Experimentally, unstrained PbSeO3 (P21/m) has a band gap of 3.17 eV. With HSE06@PBE, we obtain for molybdomenite (lead selenite) (biaxially strained by +1.6% in the (001) plane) a calculated smallest direct gap of 3.851 eV.
Calculations on Pt₂SSeTe₂ (Pm) with optB88-vdW yield an elastic Debye temperature of 216.9 K.